TiS (titanium monosulfide) (P-6m2), (11-20) surface plane, 6.4 Å film by GGA-PBEsol -> mean NN distance 2.392 Å, slab thickness between the outermost nuclei 5.205 Å, minimum nearest-neighbour distance 2.365 Å
CdO (cadmium oxide) (Fm-3m), (001) surface plane, 9.6 Å film by GGA-PBE -> mean NN distance 2.379 Å, slab thickness between the outermost nuclei 7.165 Å, minimum nearest-neighbour distance 2.374 Å